Calculated properties

Ga7InP6As2 (Cm, monoclinic) was studied in DFT-PBEsol, where its bulk modulus equals 78 GPa.

Neutral Sb on the As site (Sb_{As}) (site 3 of 3) in Ga2In4As3Sb3 (Pm, monoclinic) (24-atom cell, from the pure elements) was studied in DFT (LDA) (remark: doubtful: it includes the strain energy of another functional's geometry), where its formation energy equals 0.04 eV.

Within DFT-r2SCAN, the (010) Ga2Pt4Ca3 surface (C2/m, monoclinic) (4.2 Å film) is found to have a mean distance to the nearest neighbour of 2.604 Å, a distance between the film's outermost nuclei of 2.675 Å and a shortest distance between two atoms of 2.423 Å.

A P dopant on a N site (P_{N}) (site 2 of 5) in ordered Zr0.375Ti0.625N (F222, orthorhombic) (1 in 16) was studied in DFT-r2SCAN, where its substitution energy equals 3.78 eV.

Within DFT-r2SCAN, a neutral Y-on-Ag antisite in BaYAgSSe2 (Cmcm) (36-atom cell) (remark: doubtful: the moment doesn't fit the electron count, so bands are partly filled on this k-mesh) is found to have a net spin moment of the cell of 1.25 μB and a largest spin moment on one atom of 0.245 μB.

A Cl dopant on a Te site (Cl_{Te}) (next to 3 Au, 1 Sb and 2 Sn) in SnAuSbTe3 (P21/m, monoclinic) (1 in 12) was studied in DFT-HSE06, where its calculated widest gap near the Fermi level equals 0.573 eV and its calculated gap between filled and empty levels equals 0.000 eV.

A neutral Pb monovacancy (V_{Pb}) in PbSr2Ge2 (Cmmm, orthorhombic) (30-atom cell, from the pure elements) was studied in DFT-PBEsol, where its formation energy equals 0.99 eV.

Within DFT-PBEsol, a Nb dopant on a vanadium site (Nb_{V}) (9-fold site) in V3SrO7 (Pmmn, orthorhombic) (1 in 12) is found to have a net spin moment of the cell of 12 μB and a largest spin moment on one atom of 0.766 μB.

Within PBEsol+D3(BJ), an ultrathin sheet of Ge3As2P (C2/m, monoclinic) (1 layer) is found to have an electron affinity of 3.74 eV.

Within BLYP, ordered Zr1.25Ti0.75O (Cm, monoclinic) is found to have a density of states within about 0.4 eV of the Fermi level of 0.455 states/eV per atom.

Within DFT-r2SCAN, a (110) slab of Sn2Ca2AsP (about 12 Å thick, with Y for the outermost Ca) is found to have a work function of 3.74 eV.

Within vdW-DF3-opt2, the (11-20) Ga2CuNi3Zr2 surface (P3m1, trigonal) (10.2 Å film) (remark: doubtful: it includes the strain energy of another functional's geometry) is found to have a surface energy of 2.09 J/m².

Within DFT (LDA), a neutral native Cu interstitial (Cu_{i}) in half-Heusler CuMgSb (F-43m, cubic) (24-atom cell, from the pure elements) (remark: doubtful: it includes the strain energy of another functional's geometry) is found to have a formation energy of 1.50 eV.

Neutral Nb on the Co site (Nb_{Co}) (next to 1 Co, 4 Nb and 7 Ru) in Ag2Co2Ru5Nb3 (Pm, monoclinic) (24-atom cell) was studied in DFT-PBEsol, where its density of states within about 0.4 eV of the Fermi level equals 0.846 states/eV per atom, its net spin moment of the cell equals 0.000 μB and its largest spin moment on one atom equals 0.000 μB.

Within DFT-HSE06, the (11-20) GaAuZr4N2 surface (P-6m2, hexagonal) (8.1 Å film) is found to have a calculated band gap of 0.00 eV.

A neutral Cr monovacancy (V_{Cr}) in Cr2SrAs2 (I4/mmm, tetragonal) (25-atom cell) was studied in DFT-PBEsol (remark: not the ground state), where its mean outward shift of the defect site's first shell of neighbours equals -0.070 Å and its largest shift of a host atom equals 0.096 Å.

A neutral Au vacancy in PdAu2Ag5 (Pbam) (32-atom cell, from the pure elements) was studied in r2SCAN+SOC (remark: doubtful: it includes the strain energy of another functional's geometry), where its formation energy equals 1.13 eV.

Within vdW-DF-C09, an ultrathin sheet of Bi2PoSe2 (R3m, rhombohedral) (1 layer) is found to have a hole mass (harmonic mean over directions) of 0.484 m_e.

Within DFT (LDA), a La dopant on a Zr site (La_{Zr}) (4-fold site) in Zr3GeO8 (I-42m, tetragonal) (1 in 6) is found to have a calculated widest gap near the Fermi level of 3.869 eV and a calculated gap between filled and empty levels of 0.000 eV.

InP was studied in DFT-HSE06, where its calculated smallest direct gap equals 1.410 eV. Experimentally, it has a band gap of 1.34 eV (298 K).

Within DFT-HSE06, Hg substituting for Zn in PtCu6Zn (P4/mmm) (1 in 4) is found to have a density of states within about 0.4 eV of the Fermi level of 0.226 states/eV per atom.

Au2InSn (R3m) was studied in DFT-r2SCAN, where its density of states within about 0.2 eV of the Fermi level equals 0.356 states/eV per atom and its mean Fermi velocity equals 10.78 10⁵ m/s.

Within SOGGA, CdKRbO2 (I4mm, tetragonal) is found to have a calculated band gap of 1.62 eV.

Within optB88-vdW, neutral Mg on the Pt site (Mg_{Pt}) (site 5 of 5) in Pt12ScMg3 (P4/mmm, tetragonal) (32-atom cell, from the pure elements) (remark: doubtful: it includes the strain energy of another functional's geometry) is found to have a formation energy of -1.13 eV.

A Pb dopant on an In site (Pb_{In}) in InLa7 (Fm-3m, cubic) (1 in 4) was studied in BEEF-vdW, where its substitution energy equals -0.14 eV.

Within HSE12s, Cu4Pt3Pd (Im-3m, cubic) (remark: doubtful: the average over energy may be far from the value at the Fermi level itself, and can even change the other way) is found to have a density of states within about 0.4 eV of the Fermi level of 0.574 states/eV per atom.

Ag2CdSiSe2Te2 (Fmm2) was studied in DFT-PBEsol, where its bulk modulus equals 52 GPa.

Au substituting for Al in MnAl12 (Im-3) (4.17% Au) was studied in DFT-HSE06, where its density of states within about 0.4 eV of the Fermi level equals 0.257 states/eV per atom.

An ultrathin sheet of TaHf3S2Se6 (P2/m, monoclinic) (1 layer) was studied in BEEF-vdW (remark: doubtful: it includes the strain energy of another functional's geometry), where its formation energy equals -1.18 eV per atom.

Within PET-OMat-S (machine-learned potential), Ru5Ir4 (I4/mmm, tetragonal) is found to have a volume of 14.1 Å³ per atom.

Within DFT-HSE06, AgSbTe (C2/m) (remark: doubtful: it relaxed to a cell whose proportions differ from the given one's by over 8%) is found to have a volume of 29.8 Å³ per atom.

the (10-11) Co6TiSi6 surface (P6/mmm, hexagonal) (3.6 Å film) was studied in DFT-PBEsol, where its work function equals 4.80 eV.